Calculated properties

Task: estimate the HSE06 result for interstitial H near the Ge(110)/GeO2 interface (interface 1, 7.7 Å deep in Ge, 2 bonded Ge neighbours when charged +1, 1 when charged -1) (remark: one site in one model; shallow levels aren't counted; its depth differs with its charge).
Answer: equilibrium charge state at E_F = E_VBM of Ge 1 e and defect charge state with the Fermi level at the Ge conduction band edge -1 e

Task: estimate the TASK result for interstitial H near the Ge(001)/HfO2 interface (0.5 Å into the Ge from interface 2, the lower (001) face of Ge against HfO2, bonded to 1 O at charge +1, bonded to 1 O at charge -1) (remark: one site in one model; shallow levels aren't counted; the H stays a proton, with its electrons on the stack's own atoms; its depth differs with its charge).
Answer: equilibrium charge state at E_F = E_VBM of Ge 1 e and defect charge state with the Fermi level at the Ge conduction band edge -1 e